Computed values

Task: estimate the PBEsol result for nickel at the rhodium position in La$_7$Rh$_3$ (P6$_3$mc) (1 of 12 replaced) (remark: doubtful: the moment doesn't fit the electron count, so bands are partly filled on this k-mesh).
Answer: total magnetic moment per cell 0.552 μB and highest spin moment of any atom 0.014 μB

Task: estimate the LDA result for the (001) surface plane of CaCoF$_4$ (I4$_1$/a) (10.9 Å slab) (remark: doubtful: it includes the strain energy of another functional's geometry).
Answer: surface energy γ 0.76 J/m2